Calculated properties

| compound | space group | system | functional | remark | Hf-177 isotropic HFCC [MHz] | ¹⁷⁷Hf anisotropic hyperfine parameter b (A∥ = a + 2b) [MHz] |
|---|---|---|---|---|---|---|
| polar orthorhombic HfO$_2$ | Pca2$_1$, No. 29 | N$_{\mathrm{O}}$-N$_{\mathrm{O}}$, charge -1, spin 1/2, on the O site with 3 Hf at a mean 2.10 Å and the O site with 4 Hf at a mean 2.18 Å, about C1 symmetry, nucleus: Hf with 6 O at 2.04 to 2.27 Å and 1 N at 2.17 Å, 2.17 Å from the atom with the most spin | r2SCAN on HSE06 geometries | this charge is never the stable one; the electron may be partly the host's own; the isotropic part lacks core polarization | -25.2 | -0.48 |
| HfZrO4 | Pc | Y on Hf's site next to interstitial H, polar orthorhombic phase, Hf and Zr in alternate (001) planes, charge +1, spin 1/2, about C1 symmetry, nucleus: Hf with 7 O at 2.07 to 2.16 Å and 1 H at 2.42 Å, 3.22 Å from the atom with the most spin | PBEsol on HSE06 geometries | the isotropic part lacks core polarization | -4.60 | -0.11 |